| crystal | space group | theory | result |
|---|---|---|---|
| GeKO4Tl | P21/m | DFT-r2SCAN | m_e* (DOS) 0.44 m_0; conduction band effective density of states N_c at room temperature 7.3e+18 cm^-3; splitting between the lowest and second-lowest conduction bands 1.98 eV; effective mass (holes) 2.8 m_0; density of states effective mass of holes 5.3 m_0; effective density of states in the valence band at room temperature 3.1e+20 cm^-3 |
| BaPt2As2 | P21/m | DFT-r2SCAN | unscreened Drude plasma frequency ħω_p 4.07 eV; minimum principal-axis bare plasma energy ħω_p,min 2.27 eV; energy of the lowest-lying plasmon 12.69 eV; plasmonic figure of merit −ε′/ε″ at 633 nm 0.21; solar absorptivity of the opaque material 46 %; luminous transmittance of a 10 nm thick film 42 % |
| Pd3Au4Bi | I4/mmm | DFT-r2SCAN | average volume per atom 18 A^3/atom |
| Ta-V-Fe compound Ta2VFe | P4/mmm | DFT-r2SCAN | N(E_F) including spin-orbit coupling 0.72 per eV per atom; SOC-corrected cohesive energy 6.13 eV atom⁻¹ |
| Sm2NiGa9Ge2 | P4/nmm | DFT-r2SCAN | Sm 5d projected DOS at the Fermi level (states/eV per Sm atom) 0.32; Ni 3d projected DOS at the Fermi level (states/eV per Ni atom) 0.27; Ga 4s projected DOS at the Fermi level (states/eV per Ga atom) 0.032; Ga 4p projected DOS at the Fermi level (states/eV per Ga atom) 0.17; Ge 4s projected DOS at the Fermi level (states/eV per Ge atom) 0.026; Ge 4p projected DOS at the Fermi level (states/eV per Ge atom) 0.12 |
| MgHf3Zr4N8 (magnesium hafnium zirconium nitride) | R-3m | DFT-r2SCAN | avg. Bader charge (Mg) 1.73 e; avg. Bader charge (Hf) 2.16 e; avg. Bader charge (Zr) 1.96 e; avg. Bader charge (N) -2.01 e |
| Eu2Sc2Sn2O (europium scandium tin oxide) | I4/mmm | DFT-r2SCAN | reflectance dip wavelength 390 nm; reflectivity at the dip 33 % |
| PtAgAu2 | P4/mmm | DFT-r2SCAN | interband ε_2 at 3 eV 13; interband ε_2 at 5 eV 4.9 |
| GaHSe | Cm | r2SCAN+rVV10 | average volume per atom 21 A^3/atom |
| LaAcCuS4 | P21/m | DFT-r2SCAN | average volume per atom 23 A^3/atom |
| pentasodium aluminate | Pmmn | DFT-r2SCAN | energy above hull (E_hull) 7 meV per atom; atomisation energy per atom 4.01 eV atom⁻¹; density 2.52 g/cm³ |
| YCoC (yttrium cobalt carbide) | P42/mmc | DFT-r2SCAN | ⟨V_Bader⟩(Y) 14.4 Å^3; ⟨V_Bader⟩(Co) 17.3 Å^3; ⟨V_Bader⟩(C) 14.1 Å^3 |